## the gas-phase reaction Ir(C5Me5)(CO)2 + NH3 → Ir(NH2)(CO)2 + C5Me5H
transition-state theory on ωB97M-V//PBE0-D3(BJ) results
remark: not checked against measurements; the saddle lies below the separated products; the barrier from the reactants' complex may be much higher
log10 of the pseudo-first-order rate constant in s⁻¹ at 100 Pa of co-reactant and 200 °C: -14.9
log10 of the pseudo-first-order rate constant in s⁻¹ at 100 Pa of co-reactant and 300 °C: -12.0
log10 of the pseudo-first-order rate constant in s⁻¹ at 100 Pa of co-reactant and 400 °C: -9.9

## gas-phase reaction Zn(OEt)2 + H2S → Zn(OEt)(SH) + EtOH
transition-state theory on ωB97M-V//PBE0-D3(BJ) results
remark: not checked against measurements; the reactants first form a complex; the barrier from the reactants' complex may be much higher
log10 of the pseudo-first-order rate constant in s⁻¹ at 100 Pa of co-reactant and 200 °C: 3.7
log10 of the pseudo-first-order rate constant in s⁻¹ at 100 Pa of co-reactant and 300 °C: 3.5
log10 of the pseudo-first-order rate constant in s⁻¹ at 100 Pa of co-reactant and 400 °C: 3.3

## gas-phase reaction TaH5 + H2O → TaH4(OH) + H2
transition-state theory on ωB97M(2)//PBE0-D3(BJ) results
remark: not checked against measurements; the reactants first form a complex; the barrier from the reactants' complex may be much higher; at the collision or kT/h limit
log10 of the pseudo-first-order rate constant in s⁻¹ at 100 Pa of co-reactant and 200 °C: 7.0

## the gas-phase reaction BEt3 + NH3 → BEt2(NH2) + C2H6
transition-state theory on CCSD(T)//PBE0-D3(BJ) results
remark: not checked against measurements; the barrier from the reactants' complex may be much higher
log10 of the pseudo-first-order rate constant in s⁻¹ at 100 Pa of co-reactant and 200 °C: -8.3
log10 of the pseudo-first-order rate constant in s⁻¹ at 100 Pa of co-reactant and 300 °C: -6.4
log10 of the pseudo-first-order rate constant in s⁻¹ at 100 Pa of co-reactant and 400 °C: -5.0

## gas-phase reaction Ga(OtBu)3 + NH3 → Ga(NH2)(OtBu)2 + tBuOH
transition-state theory on ωB97M-V//PBE0-D3(BJ) results
remark: not checked against measurements; the saddle lies below the separated products; the reactants first form a complex; the barrier from the reactants' complex may be much higher
log10 of the pseudo-first-order rate constant in s⁻¹ at 100 Pa of co-reactant and 200 °C: 4.6
log10 of the pseudo-first-order rate constant in s⁻¹ at 100 Pa of co-reactant and 300 °C: 4.2
log10 of the pseudo-first-order rate constant in s⁻¹ at 100 Pa of co-reactant and 400 °C: 4.0

## gas-phase reaction RuCp2 + H2O → RuCp(OH) + CpH
transition-state theory on r²SCAN-D4//PBE0-D3(BJ) results
remark: not checked against measurements; the saddle lies below the separated products; the barrier from the reactants' complex may be much higher
log10 of the pseudo-first-order rate constant in s⁻¹ at 100 Pa of co-reactant and 200 °C: -18.1
log10 of the pseudo-first-order rate constant in s⁻¹ at 100 Pa of co-reactant and 300 °C: -13.2
log10 of the pseudo-first-order rate constant in s⁻¹ at 100 Pa of co-reactant and 400 °C: -10.2

## gas-phase reaction Ga(tBu)3 + H2O → Ga(tBu)2(OH) + isobutane
transition-state theory on PBE0-D3(BJ) results
remark: not checked against measurements; the barrier from the reactants' complex may be much higher
log10 of the pseudo-first-order rate constant in s⁻¹ at 100 Pa of co-reactant and 200 °C: -1.8
log10 of the pseudo-first-order rate constant in s⁻¹ at 100 Pa of co-reactant and 300 °C: -1.1
log10 of the pseudo-first-order rate constant in s⁻¹ at 100 Pa of co-reactant and 400 °C: -0.5

## the gas-phase reaction SeBr2 + H2O → SeBr(OH) + HBr
transition-state theory on ωB97M(2)//PBE0-D3(BJ) results
remark: not checked against measurements; the barrier from the reactants' complex may be much higher
log10 of the pseudo-first-order rate constant in s⁻¹ at 100 Pa of co-reactant and 200 °C: -8.3
log10 of the pseudo-first-order rate constant in s⁻¹ at 100 Pa of co-reactant and 300 °C: -6.4
log10 of the pseudo-first-order rate constant in s⁻¹ at 100 Pa of co-reactant and 400 °C: -5.1

## gas-phase reaction AlMeCl2 + HF → AlFCl2 + CH4
transition-state theory on CCSD(T)//PBE0-D3(BJ) results
remark: not checked against measurements; the reactants first form a complex; the barrier from the reactants' complex may be much higher
log10 of the pseudo-first-order rate constant in s⁻¹ at 100 Pa of co-reactant and 200 °C: 3.9
log10 of the pseudo-first-order rate constant in s⁻¹ at 100 Pa of co-reactant and 300 °C: 3.7
log10 of the pseudo-first-order rate constant in s⁻¹ at 100 Pa of co-reactant and 400 °C: 3.6

## gas-phase reaction SiH2I2 + NH3 → SiHI2(NH2) + H2
transition-state theory on ωB97M-V//PBE0-D3(BJ) results
remark: not checked against measurements; the barrier from the reactants' complex may be much higher
log10 of the pseudo-first-order rate constant in s⁻¹ at 100 Pa of co-reactant and 200 °C: -13.4
log10 of the pseudo-first-order rate constant in s⁻¹ at 100 Pa of co-reactant and 300 °C: -10.6
log10 of the pseudo-first-order rate constant in s⁻¹ at 100 Pa of co-reactant and 400 °C: -8.6

## gas-phase reaction Ti(OiPr)4 + H2S → Ti(OiPr)3(SH) + iPrOH
transition-state theory on ωB97M(2)//PBE0-D3(BJ) results
remark: not checked against measurements; the saddle lies below the separated products; the barrier from the reactants' complex may be much higher
log10 of the pseudo-first-order rate constant in s⁻¹ at 100 Pa of co-reactant and 200 °C: -1.8
log10 of the pseudo-first-order rate constant in s⁻¹ at 100 Pa of co-reactant and 300 °C: -1.1
log10 of the pseudo-first-order rate constant in s⁻¹ at 100 Pa of co-reactant and 400 °C: -0.7

## the gas-phase reaction Hf(OtBu)4 + H2S → Hf(OtBu)3(SH) + tBuOH
transition-state theory on PBE0-D3(BJ) results
remark: not checked against measurements; the saddle lies below the separated products; the barrier from the reactants' complex may be much higher
log10 of the pseudo-first-order rate constant in s⁻¹ at 100 Pa of co-reactant and 200 °C: -0.2
log10 of the pseudo-first-order rate constant in s⁻¹ at 100 Pa of co-reactant and 300 °C: -0.1
log10 of the pseudo-first-order rate constant in s⁻¹ at 100 Pa of co-reactant and 400 °C: -0.1

## the gas-phase reaction Al(OtBu)3 + NH3 → Al(NH2)(OtBu)2 + tBuOH
transition-state theory on CCSD(T)//PBE0-D3(BJ) results
remark: not checked against measurements; the saddle lies below the separated products; the reactants first form a complex; the barrier from the reactants' complex may be much higher
log10 of the pseudo-first-order rate constant in s⁻¹ at 100 Pa of co-reactant and 200 °C: 3.8
log10 of the pseudo-first-order rate constant in s⁻¹ at 100 Pa of co-reactant and 300 °C: 4.8
log10 of the pseudo-first-order rate constant in s⁻¹ at 100 Pa of co-reactant and 400 °C: 4.6

## gas-phase reaction Si(OEt)4 + H2O → Si(OH)(OEt)3 + EtOH
transition-state theory on CCSD(T)//PBE0-D3(BJ) results
remark: not checked against measurements; the barrier from the reactants' complex may be much higher
log10 of the pseudo-first-order rate constant in s⁻¹ at 100 Pa of co-reactant and 200 °C: -8.7
log10 of the pseudo-first-order rate constant in s⁻¹ at 100 Pa of co-reactant and 300 °C: -6.9
log10 of the pseudo-first-order rate constant in s⁻¹ at 100 Pa of co-reactant and 400 °C: -5.6

## gas-phase reaction TiCp2Me2 + H2O → TiCpMe2(OH) + CpH
transition-state theory on r²SCAN-D4//PBE0-D3(BJ) results
remark: not checked against measurements; the barrier from the reactants' complex may be much higher
log10 of the pseudo-first-order rate constant in s⁻¹ at 100 Pa of co-reactant and 200 °C: -5.4
log10 of the pseudo-first-order rate constant in s⁻¹ at 100 Pa of co-reactant and 300 °C: -3.9
log10 of the pseudo-first-order rate constant in s⁻¹ at 100 Pa of co-reactant and 400 °C: -2.9

## gas-phase reaction MoCpH(CO)3 + NH3 → MoH(NH2)(CO)3 + CpH
transition-state theory on ωB97M(2)//PBE0-D3(BJ) results
remark: not checked against measurements; the saddle lies below the separated products; the barrier from the reactants' complex may be much higher
log10 of the pseudo-first-order rate constant in s⁻¹ at 100 Pa of co-reactant and 200 °C: -22.0
log10 of the pseudo-first-order rate constant in s⁻¹ at 100 Pa of co-reactant and 300 °C: -17.8
log10 of the pseudo-first-order rate constant in s⁻¹ at 100 Pa of co-reactant and 400 °C: -14.9